At the r2SCAN level, orthorhombic perovskite SrMoO₃ in #74 shows a mass density of 6.09 g/cm3, a signed distance to the hull of all other phases (positive above) of -8 meV/atom, an atomization energy per atom of 5.83 eV/atom and a DOS at E_F of 0.30 per eV per atom. Experiment gives SrMoO3 (perovskite, Pm-3m) a density of 6.12 g/cm³ (from unit-cell volume).
At the r2SCAN level, SrCu₂SnSe₄ in #40 shows a mass density of 5.36 g/cm3, a signed distance to the hull of all other phases (positive above) of 26 meV/atom and an atomization energy per atom of 3.70 eV/atom.
According to r2SCAN, Gd₂O₂(CO₃) in #63 has a mass density of 6.67 g/cm3 and an atomization energy per atom of 6.72 eV/atom.
According to r2SCAN+rVV10, Rb3Bi2Br9 in C2 has a mass density of 4.57 g/cm3 and an atomization energy per atom of 2.81 eV/atom. When Rb3Bi2Br9 (phase not stated) is measured, the density is 4.51 g/cm³ (single crystal).
At the r2SCAN level, GdPd₃B in #221 shows a mass density of 10.11 g/cm3, an atomization energy per atom of 5.09 eV/atom and a DOS at E_F of 0.57 per eV per atom.
At the r2SCAN+rVV10 level, GdPtCuZn₃ in #160 shows a mass density of 11.15 g/cm3 and an atomization energy per atom of 3.82 eV/atom.
At the r2SCAN level, ordered Cd₀.₂₅Zn₀.₇₅S in #215 shows a mass density of 4.33 g/cm3, a signed distance to the hull of all other phases (positive above) of 18 meV/atom and an atomization energy per atom of 3.08 eV/atom.
According to r2SCAN, NbMn₂Ge₂ in #139 has a mass density of 7.70 g/cm3, a signed distance to the hull of all other phases (positive above) of 205 meV/atom, an atomization energy per atom of 4.24 eV/atom and a DOS at E_F of 0.58 per eV per atom.
At the r2SCAN level, TiMo₂Sn in #40 (spin polarisation off) shows a mass density of 8.91 g/cm3, an atomization energy per atom of 4.98 eV/atom and a DOS at E_F of 0.40 per eV per atom.
At the PBE level, YB₂C₂ in #140 shows a mass density of 4.35 g/cm3, a signed distance to the hull of all other phases (positive above) of 12 meV/atom, an atomization energy per atom of 6.92 eV/atom and a DOS at E_F of 0.16 per eV per atom.
According to r2SCAN, KCuZrS₃ in #63 has a mass density of 3.71 g/cm3 and an atomization energy per atom of 4.70 eV/atom.
According to PBE, HfTa2V6 in I41/amd has a mass density of 10.08 g/cm3, an atomization energy per atom of 6.16 eV/atom and a DOS at E_F of 2.13 per eV per atom.
At the r2SCAN level, Ba₂BiF in #139 shows a mass density of 6.11 g/cm3, a signed distance to the hull of all other phases (positive above) of 80 meV/atom and an atomization energy per atom of 4.05 eV/atom.
According to r2SCAN, NaCuMnSe₂ in #186 has a mass density of 4.71 g/cm3, a signed distance to the hull of all other phases (positive above) of 16 meV/atom and an atomization energy per atom of 3.49 eV/atom.
At the r2SCAN level, MgIr₂O₆ in #136 shows a mass density of 8.84 g/cm3, a signed distance to the hull of all other phases (positive above) of -52 meV/atom, an atomization energy per atom of 5.02 eV/atom and a DOS at E_F of 0.22 per eV per atom.
According to r2SCAN, Ca₃CoMn₆O₁₆ in #8 has a mass density of 4.40 g/cm3 and an atomization energy per atom of 5.23 eV/atom.